Computed values

| compound | space group | functional | bulk over shear modulus | longitudinal sound speed [km/s] | transverse sound speed [km/s] | mean sound speed [km/s] | Debye temperature [K] | minimum lattice thermal conductivity [W/(m K)] |
|---|---|---|---|---|---|---|---|---|
| NbAg3S4 | Pmn21 | r²SCAN | 5.60 | 3.69 | 1.40 | 1.59 | 165 | 0.44 |